DFT results

With rev-vdW-DF2//r2SCAN+rVV10, we obtain for the reaction InCp → C5H4In* + H* (by C-H scission; InCp = (cyclopentadienyl)indium) at a full inhibitor layer of butanethiol (bound by BuSH → C4H9S* + ½ H2; 5.9 per nm²) on clean Mo(110) (in-plane cell area 1.54 nm²) (remark: not checked against measurements; the inhibitors move aside, over an unknown barrier) a reaction energy from the separated reactants to the adsorbed products of 1.32 eV.